Computed values

interstitial Sr impurity in carbon-doped silicon oxide (SiCOH) with 2 CH3 per 3 Si, charge state +2, averaged over cells
functional: r2SCAN meta-GGA
remark: the glass is a bond-switching model
Bader charge of Sr (at the start of migration): 1.74 e
net spin moment (at the start of migration): 0 μB
distance from Sr to its nearest atom (at the start of migration): 2.55 Å
strain energy of the glass (at the start of migration): 1.27 eV

bare tetragonal SrTiO3(001), SrO-ended, surface Sr atom (bonded to 8 O; 0.2 Å below the surface's top heavy atom; one of 8 alike)
functional: r2SCAN on r2SCAN+rVV10 geometries
remark: the real surface's full reconstruction is left out
Bader charge of Sr (ground state): 1.61 e
Bader charge of Sr (with the core hole, counting its charge): 2.19 e